Calculated properties

compound, case, theory, remark, net growth per cycle of ruthenium at a deposition temperature of 200 °C [atoms/nm²]
"Ru growth on Ru(0001) by thermal ALD, half-cycle A: RuF5, half-cycle B: B2H6", "doses: 10 Pa for 2 s then 100 Pa for 10 s, with 5 s purges", a mean-field microkinetic model on optB88-vdW//rev-vdW-DF2 (worse than guessing on published processes), "this model missed its lab check; self-limited growth; the outcome rests on a by-product's vapour pressure, which is very unsure", 15